Simulation summary

CoNi2 in Immm, (001) surface, ending in Ni over Co by r2SCAN -> surface energy σ 2.6 J/m^2
Na2Ga2GeO6 in C2/m, no. 12, samarium replacing sodium (Sm_Na) by r²SCAN with HSE06 band edges (remark: further charges may be stable) -> number of unpaired spins in the +2 charge state (4f electrons not counted) 0.00, number of unpaired spins in the +1 charge state (4f electrons not counted) 1
Ba5In5O12 (011) in P-1, no. 2, outermost layer a half-occupied layer of In, subsurface BaO2, In and O by r2SCAN -> outward relaxation of surface In atoms relative to the slab center 0.07 Å
BaMnBiF (101) in P4/nmm, no. 129, outermost layer Ba, subsurface MnF by r²SCAN+rVV10 -> isotropic surface stress f (tensile positive) -0.1 N/m